HSE06 on r²SCAN geometries predicts that an O atom (bonded to 2 In and 2 Zn; 3.55 Å from the defect) at interstitial H (charge +1; as a hydroxyl; nearest metals Zn at 2.5 Å, Ga at 2.7 Å, In at 2.8 Å, Zn at 2.9 Å and Zn at 3.0 Å) in amorphous InGaZnO4 with a low mass density of 5.53 g cm⁻³ (remark: such values missed their lab check; a learned potential made the glass) has a ¹⁷O NMR quadrupolar coupling parameter C_Q of -1.26 MHz.